[PBEsol ΔSCF on r2SCAN+rVV10 geometries] bare TiN (100) substrate, C atom (in C8H10O2Ru; bonded to 3 H and C; 5.6 Å above the adsorbate-free surface's top heavy atom) of the adsorbed product of the step Ru(dmbd)(CO)3 → Ru(dmbd)(CO)2* + CO* (dmbd = 2,3-dimethylbutadiene), adsorption density 0.86 nm⁻² (remark: not checked against measurements; the product may have lower forms; the hole is probably overscreened in this small cell; a charge-transfer final state, so the main line may lie higher): core-level C 1s binding-energy shift (relative to C bonded to 3 H and C in gaseous Ru(dmbd)(CO)3, after adding the adsorbate-free surface's work function) = -2.50 eV
[r2SCAN ΔSCF on r2SCAN+rVV10 geometries] bare Ru(0001), C atom (in C2H6NSi; bonded to 3 H and N; one of 2 alike) of reacted SiH3(NMe2) (split into C2H6NSi (on Ru) and 3 × H (on Ru)), coverage 0.99 per nm² (remark: not checked against measurements; other products may be lower; the hole is probably overscreened in this small cell; a charge-transfer final state, so the main line may lie higher): core-level C 1s binding-energy shift (relative to C bonded to 3 H and N in gaseous SiH3(NMe2), after adding the adsorbate-free surface's work function) = -0.71 eV, final-state (screening) part of the C 1s shift (relative to C bonded to 3 H and N in gaseous SiH3(NMe2), after adding the adsorbate-free surface's work function) = -1.74 eV
[r2SCAN ΔSCF on r2SCAN+rVV10 geometries] bare RuAl (110) substrate, C atom (in C4H10AlO; bonded to 3 H and Al) of reacted AlMe2(OiPr) (split into C4H10AlO (on Al and Ru) and CH3 (on Ru)), adsorption density 1.00 nm⁻² (remark: not checked against measurements; other products may be lower; the hole is probably overscreened in this small cell): ΔE_B(C 1s) relative to C bonded to 3 H and Al in AlMe2(OiPr)(g), after adding the adsorbate-free surface's work function Φ = -1.27 eV, final-state (screening) part of the C 1s shift (relative to C bonded to 3 H and Al in gaseous AlMe2(OiPr), after adding the adsorbate-free surface's work function) = -1.87 eV
[r2SCAN ΔSCF on r2SCAN+rVV10 geometries] a-SiO2 with OH coverage of 4.1 nm⁻², C atom (in a molecule with no bond to the surface; bonded to 4 C) of intact adsorbed tBuCOOH, adsorption density 0.69 nm⁻² (remark: not checked against measurements; one small patch, and a learned potential made the glass; the surface is metastable, as it has a lower form): core-level C 1s binding-energy shift (relative to C bonded to 4 C in gaseous tBuCOOH) = -0.33 eV, initial-state part of the C 1s shift (relative to C bonded to 4 C in gaseous tBuCOOH) = 0.36 eV, final-state (screening) part of the C 1s shift (relative to C bonded to 4 C in gaseous tBuCOOH) = -0.69 eV
[HSE06 ΔSCF] nitrided SiO2/4H-SiC (polar faces), C atom (bonded to 2 H at 1.08 to 1.10 Å and 2 Si at 1.94 to 1.98 Å; bonded to the added H; 0.7 Å into the amorphous SiO2 from the interface at the Si face (0001) of 4H-SiC) at interstitial H (charge +1; 1.6 Å into the amorphous SiO2 from the interface at the Si face (0001) of 4H-SiC) in a stack (remark: atoms' shifts narrowly missed their lab check; one small model of the interface): C 1s chemical shift relative to the same atom in the absence of the defect = 0.41 eV
[r2SCAN ΔSCF] 4H-silicon carbide, P–P complex (P_C–P_Si), 4H polytype, charge 0, on the C site with 4 Si at 1.88 to 1.90 Å and the Si site with 4 C at 1.88 to 1.89 Å, atom: C with 1 P at 1.81 Å and 3 Si at 1.89 to 1.90 Å, 1.8 Å from the defect (remark: such values missed their lab check): C 1s binding energy shift with respect to the corresponding site in the pristine bulk = 0.29 eV, C 1s BE shift referenced to the mean over C sites in the pristine host = 0.27 eV, initial-state contribution to the C 1s core-level shift relative to the same site in the perfect crystal = 0.50 eV, ΔE_B(C 1s) due to final-state effects (vs. the same site in the pristine host) = -0.21 eV
[HSE06 ΔSCF on r2SCAN+rVV10 geometries] unpassivated silicon (100) in the p(2×2) tilted-dimer structure, C atom (bonded to 3 H and N; one of 10 alike) of intact adsorbed Ta(NMe2)5, adsorption density 0.85 nm⁻² (remark: not checked against measurements; partly dissociated, with a bond stretched by over 18%; at best metastable, as a reacted form is lower): core-level C 1s binding-energy shift (relative to C bonded to 3 H and N in gaseous Ta(NMe2)5) = 1.29 eV
[RPBE ΔSCF on r2SCAN+rVV10 geometries] Ir(111), with a quarter layer of O in fcc hollows (2×2), C atom (in C3H9Si; bonded to 3 H and Si; one of 3 alike) of reacted SiHMe3 (split into C3H9Si (on O) and H (on O)), coverage 0.98 per nm² (remark: not checked against measurements; other products may be lower): core-level C 1s binding-energy shift (relative to C bonded to 3 H and Si in gaseous SiHMe3, after adding the adsorbate-free surface's work function) = -0.82 eV